Simulation summary

compound & system & theory & remark & result \\
\hline
a-HfO$_{2}$ with a surface OH coverage of 6.7 per nm² & reaction O-H* + HfCl4 → O-HfCl3* + HCl at a full inhibitor layer of butylamine (bound by BuNH2 + OH* → C4H10N* + H2O; 4.2 per nm²), 10 Pa gas pressure, 1.19 nm² cell & transition-state theory on rev-vdW-DF2//r²SCAN+rVV10 & not checked against measurements; from a constrained structure, not a true saddle; one patch of a glass that a learned potential made; the top may be a constrained point on the way into the layer; with estimated vibrations & log10 of the net rate per site in s⁻¹ at 150 °C, for this reaction in the absence of competing ones -0.9; log10 of the net rate per site in s⁻¹ at 250 °C, for this reaction in the absence of competing ones -0.9; log10 of the net rate per site in s⁻¹ at 350 °C, for this reaction in the absence of competing ones -0.8 \\
methylated amorphous SiO$_{2}$ with 2.8 Si-CH$_{3}$/nm² and 1.4 OH/nm² (model of SiOCH) & reaction [C2H3O2]* + Ru(PhEt)(Et-chd) → [C2H3O2]Ru(PhEt)* + Et-chd (Ru(PhEt)(Et-chd) = (1-ethyl-1,4-cyclohexadiene)(ethylbenzene)ruthenium) at a full inhibitor layer of acetic acid (bound by AcOH + OH* → C2H3O2* + H2O; 0.7 per nm²), 10 Pa gas pressure, 1.45 nm² cell & transition-state theory on optB88-vdW//r²SCAN+rVV10 & not checked against measurements; crowded by its periodic images; no saddle was found; one patch of a glass that a learned potential made; the products lie above the transition state; the slab may have a lower form; with estimated vibrations & log10 of the net rate per site in s⁻¹ at 150 °C, for this reaction in the absence of competing ones -26.2; log10 of the net rate per site in s⁻¹ at 250 °C, for this reaction in the absence of competing ones -20.4; log10 of the net rate per site in s⁻¹ at 350 °C, for this reaction in the absence of competing ones -16.4 \\
clean (110) surface of tungsten & reaction HfCp(OMe)3 → C8H13HfO3* + H* (by C-H scission; HfCp(OMe)3 = (cyclopentadienyl)trimethoxohafnium) at a full inhibitor layer of aniline (bound by aniline → C6H6N* + ½ H2; 2.7 per nm²), less one molecule per cell,, 10 Pa gas pressure, 1.48 nm² cell & transition-state theory on r²SCAN+rVV10 & not checked against measurements; from a constrained structure, not a true saddle; other bonds change too; with estimated vibrations & log10 of the net rate per site in s⁻¹ at 150 °C, for this reaction in the absence of competing ones 4.1; log10 of the net rate per site in s⁻¹ at 250 °C, for this reaction in the absence of competing ones 4.1; log10 of the net rate per site in s⁻¹ at 350 °C, for this reaction in the absence of competing ones 4.0 \\
TiN (100), bare & reaction Mo(CO)6 → Mo(CO)5* + CO* at a full inhibitor layer of 1-octanethiol (bound by OctSH → C8H17S* + ½ H2; 5.6 per nm²), 10 Pa gas pressure, 1.78 nm² cell & transition-state theory on optB88-vdW//r²SCAN+rVV10 & not checked against measurements; from a constrained structure, not a true saddle; other bonds change too; the final products' energy is unknown; with estimated vibrations & log10 of the net rate per site in s⁻¹ at 150 °C, for this reaction in the absence of competing ones -102.3; log10 of the net rate per site in s⁻¹ at 250 °C, for this reaction in the absence of competing ones -83.1; log10 of the net rate per site in s⁻¹ at 350 °C, for this reaction in the absence of competing ones -70.1 \\
clean (0001) surface of ruthenium & reaction [C4H9S]* + Ta(NtBu)(NMe2)3 → NMe2* + [C4H9S]Ta(NtBu)(NMe2)2 (Ta(NtBu)(NMe2)3 = (tert-butylimido)tris(dimethylamido)tantalum) at a full inhibitor layer of butanethiol (bound by BuSH → C4H9S* + ½ H2; 5.7 per nm²), 10 Pa gas pressure, 1.57 nm² cell & transition-state theory on optB88-vdW//r²SCAN+rVV10 & not checked against measurements; a surface atom is drawn up, over an unknown barrier; from a constrained structure, not a true saddle; the final products' energy is unknown; with estimated vibrations & log10 of the net rate per site in s⁻¹ at 150 °C, for this reaction in the absence of competing ones -99.1; log10 of the net rate per site in s⁻¹ at 250 °C, for this reaction in the absence of competing ones -81.5; log10 of the net rate per site in s⁻¹ at 350 °C, for this reaction in the absence of competing ones -69.4 \\
clean (110) surface of copper & reaction MoO2Cl2 → MoO2Cl* + Cl* at a full inhibitor layer of (dimethylamino)trimethylsilane (bound by SiMe3(NMe2) → SiC5H14N* + ½ H2; 1.9 per nm²), less one molecule per cell,, 10 Pa gas pressure, 1.08 nm² cell & transition-state theory on optB88-vdW//r²SCAN+rVV10 & not checked against measurements; an upper limit; with estimated vibrations & log10 of the net rate per site in s⁻¹ at 250 °C, for this reaction in the absence of competing ones 4.2; log10 of the net rate per site in s⁻¹ at 400 °C, for this reaction in the absence of competing ones 3.6; log10 of the net rate per site in s⁻¹ at 550 °C, for this reaction in the absence of competing ones 0.6 \\